First-principles data

Crystal	Space group	Case	Functional	Remark	Result
Cu8Si	#63	-	r²SCAN+rVV10	-	net magnetization 0.0 μB per atom
Nb4N5	#87	-	r²SCAN+rVV10	-	net magnetization 0.0 μB per atom
GaBO3	#152	-	HSE06 hybrid DFT	-	net magnetization 0.0 μB per atom
Ni2Ge3O8	#12	neutral point defect V_{O}	r²SCAN+U	-	vacancy-induced Δμ_tot 0.00 μB
Na3GaS3	#14	-	r2SCAN meta-GGA	-	formation energy -1.2 eV/atom
Bi3O2Se3	#139	point defect Br_{Se}	the study of a defect (r²SCAN+rVV10, against HSE06's band edges)	-	formation energy of the defect with the Fermi level at mid-gap, under growth conditions that favour it 1.01 eV
Gd3ZrO	#221	-	r2SCAN meta-GGA	-	mass density 8.14 g/cm^3; ΔE vs. competing phases 122 meV/atom; cohesive energy Ec 5.24 eV/atom; density of states at the Fermi energy 0.86 per eV per atom
Ba3Fe3Ge2NbO14	#150	-	HSE06 hybrid DFT	the magnetic order is undecided	largest site-resolved magnetic moment 3.84 μB; μ_0M_s 0.17 T; magnetic energy difference ΔE = E_other − EFM (lowest-energy other order) -17 meV per magnetic atom
CuMgV2O7	#13	-	HSE06 hybrid DFT	-	calculated smallest direct band-gap energy Eg,dir 3.52 eV
TiBe8Sn7As16	I-4	(105) surface	r2SCAN meta-GGA	-	surface energy γ 0.9 J/m^2
SrPd3Cu2	P6/mmm	-	r²SCAN+rVV10	-	net magnetization 0.0 μB per atom
Ti4ON3	Pm-3m	-	r2SCAN meta-GGA	-	elastic shear modulus 177 GPa; Young's modulus 440 GPa
AsO2	Pnma	-	DD-r²SCANH with spin-orbit coupling	-	DD-r²SCANH Eg(min. direct) − Eg(fundamental) 0.23 eV
Zr2CoP	#11	-	r2SCAN meta-GGA	-	mass density 6.77 g/cm^3; ΔE vs. competing phases 13 meV/atom; cohesive energy Ec 5.82 eV/atom; density of states at the Fermi energy 0.66 per eV per atom
fcc Fe23B6(111)	-	-	the study of adsorption in BEEF-vdW (on RPBE's structures)	-	BEEF-vdW error estimate for E_ads(O) 0.24 eV
ScGa(PO4)2	#26	-	r²SCAN+U	-	net magnetization 0.0 μB per atom
stannite Cu2CdSiTe4	-	-	derived from HSE06, and from the study of doping limits (r²SCAN, against HSE06's band edges)	-	energy span from the hole-doping limit to the electron-doping limit 0.67 eV
HoIn15Sb16	#8	-	r²SCAN+rVV10	-	mass density 5.67 g/cm^3; ΔE vs. competing phases 59 meV/atom
brownmillerite (Ca2FeAlO5)	-	neutral point defect V_{Al}, Al-rich	r2SCAN meta-GGA	-	ΔEf 8.7 eV
Sr4Pd5Zn3	#187	compare: mixture	DFT (PBEsol)	-	volume V from the PBE functional revised for solids (PBEsol) 23.08 Å^3/atom; PBEsol formation energy -0.494 eV/atom
Mg15MoSi16O48	#8	-	r2SCAN meta-GGA	-	net magnetization 0.0 μB per atom
Sr3CaV12O32	C2/m	-	r²SCAN+U	-	volume per atom 14 Å^3/atom
Al2SnO5(010)	#63	-	r2SCAN meta-GGA	-	surface energy γ 1.4 J/m^2
Mo3Se4	R-3	(11-23) surface	RPBE	-	surface energy γ 0.2 J/m^2